{"compound": "N2 V3", "space_group": "Pmn2_1, No. 31", "method": "r²SCAN", "volume [Å³ per atom]": 9.7}